Computed values

formula & system & theory & B vibrational frequency (lowest of three modes, frozen lattice) [cm^-1] & second lowest of the three B normal-mode frequencies in a rigid host [cm^-1] & frozen-host frequency of the hardest of the three vibrational modes of the boron atom [cm^-1] \\
\hline
B/Rh(110) & 1.6 boron atoms per square nanometre, energetically most favourable site & rev-vdW-DF2 & 295 & 427 & 652 \\